compound, space group, system, functional, result, lab value
rhombohedral NaSbSe2, "R-3m, No. 166", -, PBEsol, K_0 39 GPa, -
VCrCl6, -, "sheet, +1% uniaxial strain in its plane, at right angles to a shortest lattice vector, other dimensions held", PBEsol, net spin moment 0.62 μB/atom, -
L11 PtCu, R-3m, -, LDA, density of states within about 0.2 eV of the Fermi energy 0.395 states/eV per atom; Fermi velocity averaged over the Fermi surface 7.864 10⁵ m/s, -
2H-SiC, -, +2.25% [0001]/[1-100] shear strain, PBEsol, calculated bandgap energy 2.07 eV, "unstrained SiC (2H, P63mc): band gap 3.2 eV"